| formula | space group | system | method | result |
|---|---|---|---|---|
| ZrWCSi | R3m | - | DFT-LDA | electronic density of states near the Fermi level (within about 0.2 eV) 0.321 states/eV per atom; mean Fermi velocity ⟨vF⟩ 3.185 10⁵ m/s |
| Pb5SnS5Se | Pm, monoclinic | ε_[100] = +1%, uniaxial | r2SCAN meta-GGA | strain energy per atom 0.339 meV/atom; uniaxial stress (tension positive) 0.413 GPa |
| GdY3Cu2O8 | Amm2, orthorhombic | ε_[010] = -1%, uniaxial | DFT (PBEsol) | net magnetic moment μ 0.5 μ_B/atom |
| Ta2Cr | I4/mmm, tetragonal | ε_[110] = +1%, uniaxial | HSEsol+SOC | computed bandgap 0.0 eV |
| Ba3Mg2Cu2Bi4 | P-3m1, trigonal | -2% (0001) biaxial strain | DFT (PBEsol) | computed bandgap 0.0 eV |
| γ-TiAl | - | ε_[001] = -0.5%, uniaxial | DFT (PBEsol) | electronic density of states near the Fermi level (within about 0.2 eV) 0.911 states/eV per atom; mean Fermi velocity ⟨vF⟩ 3.664 10⁵ m/s; strain energy per atom 0.125 meV/atom; uniaxial stress (tension positive) -0.612 GPa |
| C4H6 | C2/m, monoclinic | - | r2SCAN+D3(BJ) | conduction-band effective mass 0.67 m_e |
| InAlTeS2 | Cm, monoclinic | - | rVV10 | lattice parameter a 20.56 Å; lattice parameter b 3.971 Å; lattice constant c 6.538 Å; mass per unit volume 4.163 g/cm^3; mean NN distance 2.422 Å; angle between the a and c axes of the conventional cell 94.69 deg |
| Hf2MnIn | P4/mmm, tetragonal | - | M06-SX | computed bandgap 0.0 eV |
| MgFe2Pd9 | I4/mmm | I4/mmm order with 56% unlike pairs | N12 | electronic density of states near the Fermi level (within about 0.4 eV) 0.985 states/eV per atom; electron spin polarization in an energy window around EF -34.86 %; maximum local spin moment 3.089 μB |
| TiMnTe4 | C2/m | at 6 GPa | r2SCAN+rVV10 | distance from Ti to its farthest first-shell neighbor 2.709 Å; volume change -11.94 % |
| antiperovskite FeCo3N | - | ε_[110] = -1.2%, uniaxial | r2SCAN+SOC | net magnetic moment μ 1.6 μ_B/atom |
| ZrSiS4 | I41/amd, tetragonal | at 2 GPa | PET-OMat-S (machine-learned potential) | atomic volume 21 Å³/atom |
| Cu2SiSe2S | Cmc21 | - | DFT (PBEsol) | directionally averaged hole effective mass (harmonic mean) 0.617 m_e |
| RuNi3Cu3Al | R3m, rhombohedral | - | PET-OMat-S (machine-learned potential) | elastic constant C11 295.1 GPa; elastic constant C12 134.5 GPa; elastic constant C13 91.39 GPa; elastic constant C33 325.6 GPa; elastic constant C44 34.03 GPa |
| LiNbOsSn | F-43m, cubic | - | optB88-vdW | lowest optical phonon frequency at Γ (imaginary shown as negative) 166.7 1/cm |